PBEsol+DMFT at 600 K with a fixed double counting, paramagnetic, with an assumed rate for phonons predicts that Mg3Ni2Ga (Fd-3m) (double counting: fixed, bands: pbesol, kelvin: 600) (remark: with mostly assumed scattering) has a paramagnetic-state electrical resistivity at 600 K from dynamical mean-field theory of 33 μΩ-cm and a paramagnetic-state thermoelectric power at 600 K from dynamical mean-field theory of -31.7 μV K⁻¹.
r2SCAN+DMFT at 600 K with a fixed double counting, paramagnetic, with an assumed rate for phonons gives Fe8Ga (I4/mmm) a paramagnetic-state electrical resistivity at 600 K from dynamical mean-field theory of 104 μΩ-cm and a paramagnetic-state thermoelectric power at 600 K from dynamical mean-field theory of -7 μV K⁻¹.
r2SCAN+DMFT at 600 K with a fixed double counting, paramagnetic, with an assumed rate for phonons gives Fe8Si (I4/mmm) a paramagnetic-state electrical resistivity at 600 K from dynamical mean-field theory of 70 μΩ-cm.
r2SCAN+DMFT at 600 K with J = 1 eV and a fixed double counting, paramagnetic, with an assumed rate for phonons predicts that Mn3Cu5 (Cmmm) (j: 1.0, double counting: fixed, bands: r2scan, kelvin: 600) has a paramagnetic-state electrical resistivity at 600 K from dynamical mean-field theory of 107 μΩ-cm and a paramagnetic-state thermoelectric power at 600 K from dynamical mean-field theory of 15 μV K⁻¹.
r2SCAN+DMFT at 600 K with a fixed double counting, paramagnetic, with an assumed rate for phonons gives CrTi4N5 (I4/m) (double counting: fixed, bands: r2scan, kelvin: 600) (remark: with mostly assumed scattering) a paramagnetic-state electrical resistivity at 600 K from dynamical mean-field theory of 75 μΩ-cm.
r2SCAN+DMFT at 600 K with J = 1.1 eV and a fixed double counting, paramagnetic, with an assumed rate for phonons gives Zr2Fe7 (C2/m) (j: 1.1, double counting: fixed, bands: r2scan, kelvin: 600) a paramagnetic-state electrical resistivity at 600 K from dynamical mean-field theory of 117 μΩ-cm and a paramagnetic-state thermoelectric power at 600 K from dynamical mean-field theory of -5 μV K⁻¹.
r2SCAN+DMFT at 600 K with J = 1.08 eV and a fixed double counting, paramagnetic, with an assumed rate for phonons predicts that CoNi6Al (Fm-3m) (j: 1.08, double counting: fixed, bands: r2scan, kelvin: 600) has a paramagnetic-state electrical resistivity at 600 K from dynamical mean-field theory of 48 μΩ-cm.
r2SCAN+DMFT at 600 K with J = 0.9 eV and a fixed double counting, paramagnetic, with an assumed rate for phonons predicts that Mn2Co3Al (Cmmm) (j: 0.9, double counting: fixed, bands: r2scan, kelvin: 600) has a paramagnetic-state electrical resistivity at 600 K from dynamical mean-field theory of 158 μΩ-cm and a paramagnetic-state thermoelectric power at 600 K from dynamical mean-field theory of 15.3 μV K⁻¹.
r2SCAN+DMFT at 600 K with a fixed double counting, paramagnetic, with an assumed rate for phonons gives Fe8Ir (I4/mmm) a paramagnetic-state electrical resistivity at 600 K from dynamical mean-field theory of 68 μΩ-cm and a paramagnetic-state thermoelectric power at 600 K from dynamical mean-field theory of 0.0 μV K⁻¹.
r2SCAN+DMFT at 600 K with J = 0.6 eV and a fixed double counting, paramagnetic, with an assumed rate for phonons predicts that PrMn2Si2 (I4/mmm) (j: 0.6, double counting: fixed, bands: r2scan, kelvin: 600) has a paramagnetic-state electrical resistivity at 600 K from dynamical mean-field theory of 211 μΩ-cm and a paramagnetic-state thermoelectric power at 600 K from dynamical mean-field theory of -4 μV K⁻¹.
r2SCAN+DMFT at 600 K with a fixed double counting, paramagnetic, with an assumed rate for phonons gives MnFe3Al4 (P4/mmm) (double counting: fixed, bands: r2scan, kelvin: 600) a paramagnetic-state electrical resistivity at 600 K from dynamical mean-field theory of 51 μΩ-cm and a paramagnetic-state thermoelectric power at 600 K from dynamical mean-field theory of 5 μV K⁻¹.
r2SCAN+DMFT at 600 K with a fixed double counting, paramagnetic, with an assumed rate for phonons predicts that MnPtZn2 (Fm-3m) (double counting: fixed, bands: r2scan, kelvin: 600) has a paramagnetic-state electrical resistivity at 600 K from dynamical mean-field theory of 180 μΩ-cm and a paramagnetic-state thermoelectric power at 600 K from dynamical mean-field theory of 4 μV K⁻¹.
r2SCAN+DMFT at 600 K with J = 0.1 eV and a fixed double counting, paramagnetic, with an assumed rate for phonons gives Fe3GaSi2 (P6/mmm) (j: 0.1, double counting: fixed, bands: r2scan, kelvin: 600) (remark: with mostly assumed scattering) a paramagnetic-state electrical resistivity at 600 K from dynamical mean-field theory of 40 μΩ-cm and a paramagnetic-state thermoelectric power at 600 K from dynamical mean-field theory of -22 μV K⁻¹.
r2SCAN+DMFT at 600 K with U = 8 eV, paramagnetic, with an assumed rate for phonons gives α-Sr2VO4 (I4/mmm) (u: 8.0, double counting: following, bands: r2scan, kelvin: 600) a paramagnetic-state electrical resistivity at 600 K from dynamical mean-field theory of 316 μΩ-cm.
PBEsol+DMFT at 600 K with U = 6.9 eV and a fixed double counting, paramagnetic, with an assumed rate for phonons predicts that Hf3Co8Cu (R3m) (u: 6.9, double counting: fixed, bands: pbesol, kelvin: 600) (remark: with mostly assumed scattering) has a paramagnetic-state electrical resistivity at 600 K from dynamical mean-field theory of 99 μΩ-cm and a paramagnetic-state thermoelectric power at 600 K from dynamical mean-field theory of -21.7 μV K⁻¹.
r2SCAN+DMFT at 600 K with J = 0.55 eV and a fixed double counting, paramagnetic, with an assumed rate for phonons gives Mn2Co4GaGe (R-3m) (j: 0.55, double counting: fixed, bands: r2scan, kelvin: 600) a paramagnetic-state electrical resistivity at 600 K from dynamical mean-field theory of 178.7 μΩ-cm and a paramagnetic-state thermoelectric power at 600 K from dynamical mean-field theory of -17 μV K⁻¹.
r2SCAN+DMFT at 600 K with a fixed double counting, paramagnetic, with an assumed rate for phonons gives Y2FeCo2 (Cmce) (double counting: fixed, bands: r2scan, kelvin: 600) a paramagnetic-state electrical resistivity at 600 K from dynamical mean-field theory of 128 μΩ-cm.
r2SCAN+DMFT at 600 K with J = 0.1 eV and a fixed double counting, paramagnetic, with an assumed rate for phonons gives ScFeCo2 (Fm-3m) (j: 0.1, double counting: fixed, bands: r2scan, kelvin: 600) a paramagnetic-state electrical resistivity at 600 K from dynamical mean-field theory of 99 μΩ-cm.
r2SCAN+DMFT at 600 K with J = 1.1 eV and a fixed double counting, paramagnetic, with an assumed rate for phonons predicts that LaCoNi4 (Cmmm) (j: 1.1, double counting: fixed, bands: r2scan, kelvin: 600) has a paramagnetic-state electrical resistivity at 600 K from dynamical mean-field theory of 72.4 μΩ-cm.